Formula	Case	Method	Remark	Result
an O vacancy near the interface of HfO2/SiO2 on Si(001)	1.3 Å into the amorphous SiO2 from interface 4, the lower (001) face of Si against SiO2, at a site bonded to 2 Si	TASK	one site in one model; the same calculation in HSE06 missed its lab check	effective correlation energy U (charge +1) -1.21 eV
substitutional nitrogen impurity (N_O) in amorphous In-Ga-Zn-O of composition In:Ga:Zn = 2:2:1	O site with Ga–O = 1.79 Å and In–O = 2.10, 2.12 Å before defect formation	DD-PBE0	a learned potential made the glass; not checked against measurements, and a related check on crystals missed; a single hole may be bound too weakly; one site in one model	effective correlation energy U 1.32 eV
missing Si atom near the interface of SiO2 on the polar faces of 4H-SiC	3.2 Å into 4H-SiC from interface 1 (Si face, (0001), 4H-SiC/SiO2), site bonded to 4 C	TASK	one site in one model; the same calculation in HSE06 missed its lab check	effective correlation energy U (charge -2) 0.73 eV; effective correlation energy U (charge -3) 0.53 eV
N vacancy near the interface of Si3N4 on polar Al0.25Ga0.75N surfaces	interface 2, Al0.25Ga0.75N (000-1) (N face)/amorphous Si3N4, d = 5.3 Å into the Si3N4, site bonded to 3 Si atoms	DFT-HSE06	one site in one model; includes a wider rearrangement of the stack; a lower state of another sort isn't counted; this method missed its lab check	effective correlation energy U (charge +1) 2.73 eV; effective correlation energy U (charge 0) -1.67 eV
H interstitial near the m-HfO2(001)/a-SiO2 interface	distance to interface 2 = 3.4 Å, in a-SiO2, CN(O) = 1 at q = +1, CN(Si) = 1 at q = -1	HISS	one site in one model; its depth differs with its charge; the same calculation in HSE06 missed its lab check	effective correlation energy U (charge 0) -2.86 eV
N on O's site in amorphous InGaZnO4 of low density (5.24 g/cm³)	at an O site originally bonded to Ga at 1.81 Å, Ga at 1.85 Å, Zn at 2.01 Å	DFT-HSE06	a learned potential made the glass; not checked against measurements, and a related check on crystals missed; a single hole may be bound too weakly; one site in one model; may include the glass's own relaxation; includes a lasting rearrangement of the glass	effective correlation energy U 0.63 eV
N-doped amorphous Ga-Zn-O (one N_O, Ga:Zn = 5:1)	at the oxygen site whose three bonds to gallium measured 1.86, 1.89 and 1.98 Å before defect formation	HSE06 (relaxed in HSE06)	a learned potential made the glass; not checked against measurements, and a related check on crystals missed; one site in one model; may include the glass's own relaxation	effective correlation energy U 0.28 eV
an interstitial O2 molecule in amorphous In-Ga-Zn oxide (In:Ga:Zn = 1:1:2)	mean over sites beside voids	HSE06 (relaxed in HSE06)	a learned potential made the glass; not checked against measurements, and a related check on crystals missed	effective correlation energy U 0.06 eV
self-trapped-hole peroxide state (q = +2) in a-In-Ga-Zn-O with In:Ga:Zn = 1:3:2	on atoms within a few angstroms of one oxygen site at the valence band top, originally bonded to gallium at 1.91 Å, zinc at 1.94 Å and indium at 2.02 Å	HISS	a learned potential made the glass; not checked against measurements, and a related check on crystals missed; a single hole may be bound too weakly; one site in one model	effective correlation energy U -0.76 eV
oxygen interstitial (O_i) in amorphous In-Ga oxide with In:Ga = 1:1	at a site where it rests at charge 0 as a peroxide ion, with O bonded to Ga at 1.89 Å, In at 2.21 Å, and O bonded to In at 2.15 Å, Ga at 2.27 Å, In at 2.37 Å	HSE06 (relaxed in HSE06)	a learned potential made the glass; not checked against measurements, and a related check on crystals missed; one site in one model	effective correlation energy U -0.29 eV
interstitial H at the interface between SiO2 and Si0.75Ge0.25(001) strained to the Si lattice	distance to interface 2 = 1.9 Å, in a-SiO2, CN(O) = 1 at q = +1, CN(Si) = 1 at q = -1	TASK	one site in one model; a lower state of another sort isn't counted; the H stays a proton, with its electrons on the stack's own atoms; its depth differs with its charge; the same calculation in HSE06 missed its lab check	effective correlation energy U (charge 0) -0.22 eV
an O vacancy near the interface of amorphous ZrO2 on amorphous SiO2	5.6 Å into the amorphous ZrO2 from interface 1, at a site bonded to 3 Zr	HISS	one site in one model; a lower structure may be missing; the same calculation in HSE06 missed its lab check	effective correlation energy U (charge +1) 0.50 eV
vacant O site near the boundary between non-crystalline Al2O3 and non-crystalline InGaZnO4	interface 1, depth 2.4 Å into a-InGaZnO4, CN(Ga) = 2, CN(Zn) = 1	HISS	one site in one model; a nearby site is lower; a lower state of another sort isn't counted; not converged with the cell's size; a lower structure may be missing; the same calculation in HSE06 missed its lab check	effective correlation energy U (charge +1) -0.65 eV
terminal O atom attached to only one Al near the a-Al2O3/monolayer MoS2 heterointerface	a-Al2O3 side of interface 2, d = 0.3 Å	r2SCAN+rVV10	one site in one model; a nearby site is lower; a lower state of another sort isn't counted; includes a wider rearrangement of the stack; the carrier is trapped on other atoms nearby; not converged with the cell's size; the same calculation in HSE06 missed its lab check	effective correlation energy U (charge 0) -0.42 eV
oxygen interstitial defect in amorphous In-Ga-Zn oxide of metal composition In:Ga:Zn = 3:2:1	at a site where it rests at charge 0 as a peroxide ion, with O bonded to In at 2.35 Å, In at 2.38 Å, In at 2.44 Å, and O bonded to In at 2.13 Å, In at 2.17 Å, In at 2.43 Å	HSE06 (relaxed in HSE06)	a learned potential made the glass; not checked against measurements, and a related check on crystals missed; one site in one model	effective correlation energy U -0.08 eV
O interstitial near the amorphous Al2O3/bixbyite In2O3(001) interface	1.9 Å from interface 2 in a-Al2O3, coordinated by 2 Al and 1 In in the +2 charge state and by 4 Al in the -2 charge state	DFT-HSE06	one site in one model; the defect moves or rebonds away from this site; its depth differs with its charge; this method missed its lab check	effective correlation energy U (charge 0) 1.49 eV; effective correlation energy U (charge -1) -0.23 eV
vacant O site near the junction of GeO2 with the (001) surface of Ge	at a depth of 4.9 Å in amorphous GeO2 from interface 2, 2-fold coordinated by Ge	DFT-HSE06	one site in one model; not converged with the cell's size; this method missed its lab check	effective correlation energy U (charge +1) -0.03 eV; effective correlation energy U (charge 0) 1.21 eV
N on O's site in amorphous In-Zn oxide (In:Zn = 5:1)	at an O site originally bonded to Zn at 1.93 Å, In at 2.10 Å, In at 2.14 Å	DFT-r2SCAN	a learned potential made the glass; not checked against measurements, and a related check on crystals missed; a single hole may be bound too weakly; one site in one model; in a larger cell the conduction band may take its electrons	effective correlation energy U 0.19 eV
V_Si near the interface of Si0.75Ge0.25 grown pseudomorphically on Si(001)	interface 1, 3.4 Å into Si0.75Ge0.25, 4×Si coordination	DFT-HSE06	one site in one model; a nearby site is lower; a lower state of another sort isn't counted; this method missed its lab check	effective correlation energy U (charge +1) 0.05 eV; effective correlation energy U (charge 0) 0.82 eV; effective correlation energy U (charge -1) -0.47 eV
N-doped amorphous In-Zn-O (one N_O, In:Zn = 1:5)	4-fold O site, pre-defect distances 1.98/2.01 Å to Zn and 2.16/2.23 Å to In	DFT-HSE06	a learned potential made the glass; not checked against measurements, and a related check on crystals missed; a single hole may be bound too weakly; one site in one model	effective correlation energy U -0.08 eV
vacant O site near the boundary between non-crystalline HfO2 and non-crystalline InGaZn4O7	interface 2, depth 4.0 Å into a-InGaZn4O7, CN(Ga) = 1, CN(Zn) = 2	DFT-r2SCAN	one site in one model; includes a wider rearrangement of the stack; not converged with the cell's size; a lower structure may be missing; the same calculation in HSE06 missed its lab check	effective correlation energy U (charge +1) -0.81 eV
interstitial O2 molecule in a-InGaZnO of composition In:Ga:Zn = 1:2:1	at the edge of a void, where it stays an S = 1 O2 molecule at net charge 0, one O with no metal neighbor and the other attached to Zn at 2.46 Å	DFT-r2SCAN	a learned potential made the glass; not checked against measurements, and a related check on crystals missed; one site in one model	effective correlation energy U -0.11 eV
an O vacancy near the interface of SiO2 on GaN(1-100)	3.5 Å into the amorphous SiO2 from interface 2, at a site bonded to 2 Si	HISS	one site in one model; the same calculation in HSE06 missed its lab check	effective correlation energy U (charge +1) -0.87 eV
N-doped amorphous In-Zn-O (one N_O, In:Zn = 2:1)	O site originally coordinated by Zn (1.98 Å) and three In (2.12, 2.12 and 2.59 Å)	HISS	a learned potential made the glass; not checked against measurements, and a related check on crystals missed; a single hole may be bound too weakly; one site in one model	effective correlation energy U -0.04 eV
interstitial H near the interface of Si3N4 on the polar faces of GaN	0.0 Å into the amorphous Si3N4 from interface 2, the N face, (000-1), of GaN against Si3N4, bonded to 1 N at charge +1, bonded to 1 N at charge -1	DFT-r2SCAN	one site in one model; the defect moves or rebonds away from this site; the H stays a proton, with its electrons on the stack's own atoms; the same calculation in HSE06 missed its lab check	effective correlation energy U (charge 0) -2.40 eV
interstitial oxygen near the interface between amorphous Al2O3 and the underlying amorphous InGaZn4O7	7.0 Å into the amorphous InGaZn4O7 from interface 2, bonded to 1 In + 3 Zn at charge +2, bonded to 1 Ga + 2 In + 1 Zn at charge -2	DFT-r2SCAN	one site in one model; the defect moves or rebonds away from this site; the same calculation in HSE06 missed its lab check	effective correlation energy U (charge 0) 0.60 eV
interstitial O in amorphous In-Ga-Zn oxide (In:Ga:Zn = 5:1:6)	at a site where it rests at charge 0 as a peroxide ion, with O bonded to In at 2.24 Å, In at 2.31 Å, Zn at 2.42 Å, and O bonded to In at 2.20 Å, In at 2.31 Å, In at 2.35 Å	HSE06 (relaxed in HSE06)	a learned potential made the glass; not checked against measurements, and a related check on crystals missed; one site in one model	effective correlation energy U -0.93 eV
N-doped amorphous Ga-Zn-O (one N_O, Ga:Zn = 1:5)	on a threefold-coordinated O site with Ga (1.80, 1.82 Å) and Zn (1.96 Å) neighbors in the pristine host	DD-PBE0	a learned potential made the glass; not checked against measurements, and a related check on crystals missed; a single hole may be bound too weakly; one site in one model; includes a lasting rearrangement of the glass	effective correlation energy U 1.11 eV
interstitial O2 molecule in a-InGaZnO of composition In:Ga:Zn = 2:1:3	site next to a void, relaxing at q = 0 to triplet O2 with no O–metal bonds	HISS	a learned potential made the glass; not checked against measurements, and a related check on crystals missed; one site in one model	effective correlation energy U -0.36 eV
N on O's site in amorphous Ga-Zn oxide (Ga:Zn = 2:1)	at an O site originally bonded to Ga at 1.84 Å, Ga at 1.86 Å, Ga at 1.89 Å	DFT-r2SCAN	a learned potential made the glass; not checked against measurements, and a related check on crystals missed; a single hole may be bound too weakly; one site in one model	effective correlation energy U 0.67 eV
vacant O site near the boundary between non-crystalline SiO2 and non-crystalline InGaZnO4	0.8 Å from interface 1 in a-InGaZnO4, coordinated by 1 Ga, 1 In and 1 Si	DFT-HSE06	one site in one model; a lower structure may be missing; this method missed its lab check	effective correlation energy U (charge +1) -1.17 eV
interstitial O2 molecule in a-InGaZnO of composition In:Ga:Zn = 10:1:1	site bordering a void, molecular O2 with S = 1 for q = 0, O–Zn bond length 2.32 Å, other O without metal bonds	DD-PBE0	a learned potential made the glass; not checked against measurements, and a related check on crystals missed; one site in one model	effective correlation energy U 0.38 eV